Simulation summary

Calculations on Sn3Si7 (I-4m2, No. 119) (ε_biax = -1.5% in the (001) plane) with PBEsol yield a minimum optical phonon frequency ω_min at the Γ point (imaginary modes negative) of 24.54 1/cm.

With rev-vdW-DF2, we obtain for r-boron nitride (-3% [11-20] uniaxial strain) a minimum optical phonon frequency ω_min at the Γ point (imaginary modes negative) of 734.3 1/cm.

Calculations on Sc2Ru3Pt (R-3m) with HSE06 yield a minimum optical phonon frequency ω_min at the Γ point (imaginary modes negative) of 82.09 1/cm.

Calculations on L12 CdPt3 (ε_biax = +0.8% in the (001) plane) with r²SCAN yield a minimum optical phonon frequency ω_min at the Γ point (imaginary modes negative) of 106.0 1/cm.